Simulation summary

When KFe(SO4)2·H2O (P21/m) is measured, the refractive index is 1.65 (krausite, at 589 nm, single listed value). r2SCAN+U shifted to the HSE06 gap predicts that KFe(SO$_4$)$_2$·H$_2$O (P2$_1$/m, No. 11) has a refractive index extrapolated to infinite wavelength of 1.66, an ε$_∞$ of 2.77, a refractive index at 589 nm of 1.70, an optical anisotropy Δn in the long-wavelength limit of 0.061, a Δn at 589 nm of 0.079 and an Abbe value of 22.
r2SCAN shifted to the HSE06 gap+SOC gives PbS$_2$ (Pa$\bar{3}$, No. 205) a refractive index extrapolated to infinite wavelength of 3.01, an ε$_∞$ of 9.05, a refractive index at 589 nm of 3.46, a photon energy hν at the 1 per micron onset of direct absorption of 1.28 eV, a calculated onset energy in excess of the band gap E$_g$ of 0.14 eV and a photon energy hν at the 10 per micron onset of direct absorption of 1.89 eV.
r2SCAN+rVV10 shifted to the HSE06 gap gives Na4P2Se6 (Cmce) a refractive index extrapolated to infinite wavelength of 2.28, an ε$_∞$ of 5.19, a refractive index at 589 nm of 2.43, an optical anisotropy Δn in the long-wavelength limit of 0.139, a Δn at 589 nm of 0.167 and an Abbe value of 11.
r2SCAN shifted to the HSE06 gap gives Li$_4$Ho$_3$SbSe$_8$ (R$\bar{3}$m, No. 166) a refractive index extrapolated to infinite wavelength of 2.73, an ε$_∞$ of 7.43, a refractive index at 589 nm of 3.03, an optical anisotropy Δn in the long-wavelength limit of 0.160, a Δn at 589 nm of 0.258 and a photon energy hν at the 1 per micron onset of direct absorption of 2.81 eV.
r2SCAN+U+rVV10 shifted to the HSE06 gap predicts that Rb3VBr7 (Cm) has a refractive index extrapolated to infinite wavelength of 2.05, an ε$_∞$ of 4.19, a refractive index at 589 nm of 1.61, an optical anisotropy Δn in the long-wavelength limit of 0.120, a Δn at 589 nm of 0.513 and a photon energy hν at the 1 per micron onset of direct absorption of 1.53 eV.
r2SCAN+rVV10 shifted to the HSE06 gap gives Rb3Tb2TmTe6 (C2/m) a refractive index extrapolated to infinite wavelength of 2.47, an ε$_∞$ of 6.10, a refractive index at 589 nm of 2.75, an optical anisotropy Δn in the long-wavelength limit of 0.151, a Δn at 589 nm of 0.269 and a photon energy hν at the 1 per micron onset of direct absorption of 2.91 eV.
r2SCAN shifted to the HSE06 gap predicts that Cs$_2$CO$_3$ (P2$_1$/c, No. 14) has a refractive index extrapolated to infinite wavelength of 1.61, an ε$_∞$ of 2.59, a refractive index at 589 nm of 1.62, an optical anisotropy Δn in the long-wavelength limit of 0.058, a Δn at 589 nm of 0.062 and an Abbe value of 59.
r2SCAN shifted to the HSE06 gap gives Na$_3$LiZr$_2$O$_6$ (C2/m, No. 12) a refractive index extrapolated to infinite wavelength of 1.83, an ε$_∞$ of 3.36, a refractive index at 589 nm of 1.86, an optical anisotropy Δn in the long-wavelength limit of 0.080, a Δn at 589 nm of 0.086 and an Abbe value of 41.
r2SCAN+rVV10 shifted to the HSE06 gap gives C$_3$H$_5$N$_9$O$_4$ (P2$_1$/m, No. 11) a refractive index extrapolated to infinite wavelength of 1.96, an ε$_∞$ of 3.86, a refractive index at 589 nm of 2.12, an optical anisotropy Δn in the long-wavelength limit of 0.898, a Δn at 589 nm of 1.171 and a photon energy hν at the 1 per micron onset of direct absorption of 2.63 eV.
r2SCAN+rVV10 shifted to the HSE06 gap gives K2MgZr2Se6 (C2/m) a refractive index extrapolated to infinite wavelength of 2.55, an ε$_∞$ of 6.50, a refractive index at 589 nm of 2.96, an optical anisotropy Δn in the long-wavelength limit of 0.307, a Δn at 589 nm of 0.619 and a photon energy hν at the 1 per micron onset of direct absorption of 2.45 eV.
r2SCAN+U+rVV10 shifted to the HSE06 gap gives Cl4NaNi (P-1, no. 2) a refractive index extrapolated to infinite wavelength of 2.44, an ε$_∞$ of 5.94, a refractive index at 589 nm of 1.99, an optical anisotropy Δn in the long-wavelength limit of 0.961, a Δn at 589 nm of 0.636 and a photon energy hν at the 1 per micron onset of direct absorption of 1.21 eV.
r2SCAN+U shifted to the HSE06 gap gives ZnCrP$_2$O$_7$ (P$\bar{1}$, No. 2) a refractive index extrapolated to infinite wavelength of 1.69, an ε$_∞$ of 2.86, a refractive index at 589 nm of 1.70, an optical anisotropy Δn in the long-wavelength limit of 0.044, a Δn at 589 nm of 0.045 and an Abbe value of 71.
r2SCAN+rVV10 shifted to the HSE06 gap predicts that Li2RbSb2Sc (P-3m1, no. 164) has a refractive index extrapolated to infinite wavelength of 3.32, an ε$_∞$ of 11.0, a refractive index at 589 nm of 3.08, an optical anisotropy Δn in the long-wavelength limit of 0.553, a Δn at 589 nm of 0.439 and a photon energy hν at the 1 per micron onset of direct absorption of 1.14 eV.
r2SCAN+U+rVV10 shifted to the HSE06 gap gives GaCrF$_3$ (P$\bar{1}$, No. 2) a refractive index extrapolated to infinite wavelength of 2.19, an ε$_∞$ of 4.82, an optical anisotropy Δn in the long-wavelength limit of 0.989, a photon energy hν at the 1 per micron onset of direct absorption of 2.16 eV, a calculated onset energy in excess of the band gap E$_g$ of 0.20 eV and a photon energy hν at the 10 per micron onset of direct absorption of 2.16 eV.
r2SCAN+rVV10 shifted to the HSE06 gap predicts that CsLaTeBr$_2$ (Cmcm, No. 63) has a refractive index extrapolated to infinite wavelength of 2.10, an ε$_∞$ of 4.42, a refractive index at 589 nm of 2.23, an optical anisotropy Δn in the long-wavelength limit of 0.211, a Δn at 589 nm of 0.289 and a photon energy hν at the 1 per micron onset of direct absorption of 1.85 eV.
r2SCAN+rVV10 shifted to the HSE06 gap gives Nd$_7$S$_6$Cl$_9$ (P2/c, No. 13) a refractive index extrapolated to infinite wavelength of 2.18, an ε$_∞$ of 4.74, a refractive index at 589 nm of 2.26, an optical anisotropy Δn in the long-wavelength limit of 0.101, a Δn at 589 nm of 0.129 and an Abbe value of 18.
r2SCAN shifted to the HSE06 gap predicts that K2Cu(SeO3)2 (C2/m) has a refractive index extrapolated to infinite wavelength of 1.76, an ε$_∞$ of 3.12, a refractive index at 589 nm of 1.79, an optical anisotropy Δn in the long-wavelength limit of 0.210, a Δn at 589 nm of 0.236 and an Abbe value of 35.
r2SCAN shifted to the HSE06 gap predicts that Sr$_2$Pb$_2$GdCu$_3$O$_8$ (P4/mmm, No. 123) has a refractive index extrapolated to infinite wavelength of 2.43, an ε$_∞$ of 5.91, a refractive index at 589 nm of 2.68, an optical anisotropy Δn in the long-wavelength limit of 0.165, a Δn at 589 nm of 0.270 and a photon energy hν at the 1 per micron onset of direct absorption of 2.27 eV.
r2SCAN shifted to the HSE06 gap gives Mg$_3$Si$_2$As$_4$ (C2/c, No. 15) a refractive index extrapolated to infinite wavelength of 3.47, an ε$_∞$ of 12.0, a refractive index at 589 nm of 4.31, an optical anisotropy Δn in the long-wavelength limit of 0.304, a Δn at 589 nm of 0.452 and a photon energy hν at the 1 per micron onset of direct absorption of 1.79 eV.
r2SCAN+U shifted to the HSE06 gap predicts that CoV$_2$O$_6$ (Amm2, No. 38) has a refractive index extrapolated to infinite wavelength of 2.06, an ε$_∞$ of 4.23, a refractive index at 589 nm of 2.16, an optical anisotropy Δn in the long-wavelength limit of 0.121, a Δn at 589 nm of 0.088 and a photon energy hν at the 1 per micron onset of direct absorption of 2.73 eV.
r2SCAN+rVV10 shifted to the HSE06 gap predicts that Rb$_2$HfS$_3$ (Cmcm, No. 63) has a refractive index extrapolated to infinite wavelength of 2.06, an ε$_∞$ of 4.26, a refractive index at 589 nm of 2.18, an optical anisotropy Δn in the long-wavelength limit of 0.126, a Δn at 589 nm of 0.213 and an Abbe value of 10.
r2SCAN shifted to the HSE06 gap predicts that ZnH$_2$C$_4$O$_4$ (C2/c, No. 15) has a refractive index extrapolated to infinite wavelength of 1.70, an ε$_∞$ of 2.90, a refractive index at 589 nm of 1.74, an optical anisotropy Δn in the long-wavelength limit of 0.313, a Δn at 589 nm of 0.344 and an Abbe value of 28.
r2SCAN shifted to the HSE06 gap gives CdTiSiO$_5$ (C2/c, No. 15) a refractive index extrapolated to infinite wavelength of 2.02, an ε$_∞$ of 4.08, a refractive index at 589 nm of 2.08, an optical anisotropy Δn in the long-wavelength limit of 0.120, a Δn at 589 nm of 0.141 and an Abbe value of 24.
r2SCAN shifted to the HSE06 gap gives AgCuIn$_2$Sn$_2$S$_8$ (Imm2, No. 44) a refractive index extrapolated to infinite wavelength of 2.75, an ε$_∞$ of 7.56, a refractive index at 589 nm of 3.00, an optical anisotropy Δn in the long-wavelength limit of 0.035, a Δn at 589 nm of 0.057 and a photon energy hν at the 1 per micron onset of direct absorption of 1.54 eV.
r2SCAN shifted to the HSE06 gap gives Rb$_2$Np$_3$HfO$_{12}$ (R$\bar{3}$m, No. 166) a refractive index extrapolated to infinite wavelength of 1.99, an ε$_∞$ of 3.97, a refractive index at 589 nm of 2.06, an optical anisotropy Δn in the long-wavelength limit of 0.008, a Δn at 589 nm of 0.022 and an Abbe value of 21.
r2SCAN+rVV10 shifted to the HSE06 gap gives TaTcS$_4$ (Pm, No. 6) a refractive index extrapolated to infinite wavelength of 3.42, an ε$_∞$ of 11.7, a refractive index at 589 nm of 4.13, an optical anisotropy Δn in the long-wavelength limit of 0.802, a Δn at 589 nm of 1.886 and a photon energy hν at the 1 per micron onset of direct absorption of 1.86 eV.
r2SCAN+rVV10 shifted to the HSE06 gap gives ordered Mg$_{0.5}$Zn$_{0.5}$Te (Pmn2$_1$, No. 31) a refractive index extrapolated to infinite wavelength of 2.49, an ε$_∞$ of 6.20, a refractive index at 589 nm of 2.69, an optical anisotropy Δn in the long-wavelength limit of 0.015, a Δn at 589 nm of 0.032 and a photon energy hν at the 1 per micron onset of direct absorption of 2.76 eV.
r2SCAN shifted to the HSE06 gap gives K2CuF5 (P4/mmm) a refractive index extrapolated to infinite wavelength of 1.54, an ε$_∞$ of 2.36, a refractive index at 589 nm of 1.58, an optical anisotropy Δn in the long-wavelength limit of 0.110, a Δn at 589 nm of 0.147 and an Abbe value of 17.
r2SCAN shifted to the HSE06 gap gives Bi2Ir2NbSc (Pmn21, no. 31) a refractive index extrapolated to infinite wavelength of 4.24, an ε$_∞$ of 18.0, a refractive index at 589 nm of 5.51, an optical anisotropy Δn in the long-wavelength limit of 0.039, a Δn at 589 nm of 0.217 and a photon energy hν at the 1 per micron onset of direct absorption of 1.04 eV.
r2SCAN+rVV10 shifted to the HSE06 gap gives C$_{14}$H$_{15}$FN$_2$O$_2$S (P$\bar{1}$, No. 2) a refractive index extrapolated to infinite wavelength of 1.78, an ε$_∞$ of 3.16, a refractive index at 589 nm of 1.83, an optical anisotropy Δn in the long-wavelength limit of 0.148, a Δn at 589 nm of 0.195 and an Abbe value of 18.
r2SCAN shifted to the HSE06 gap predicts that delafossite LuAgO$_2$ has a refractive index extrapolated to infinite wavelength of 2.12, an ε$_∞$ of 4.49, a refractive index at 589 nm of 2.19, an optical anisotropy Δn in the long-wavelength limit of 0.067, a Δn at 589 nm of 0.085 and an Abbe value of 21.
r2SCAN+rVV10 shifted to the HSE06 gap predicts that AuRuF$_6$ (C2/m, No. 12) has a refractive index extrapolated to infinite wavelength of 2.45, an ε$_∞$ of 6.00, a refractive index at 589 nm of 2.41, an optical anisotropy Δn in the long-wavelength limit of 0.704, a Δn at 589 nm of 0.999 and a photon energy hν at the 1 per micron onset of direct absorption of 1.28 eV.